Simulation summary

Crystal & System & Theory & Remark & Highest occupied level relative to that of the polar Pca2_1 film, aligned at the anions [eV] & Anion-aligned conduction band edge, with the polar Pca21 film's conduction band edge as zero [eV] \\
\hline
vacancy-compensated Gd-doped Pca2₁ HfO$_2$, Gd on 12.5% of cation sites and vacancies on 3.12% of O sites & epitaxial constraint: polar phase (001), biaxial strain -2%, orientation of lowest energy for this phase, 1 SQS, Hf$_{28}$Gd$_4$O$_{62}$ & HSE06 on r²SCAN+rVV10 geometries & not checked against measurements; 4f levels left out & -0.11 & -0.18 \\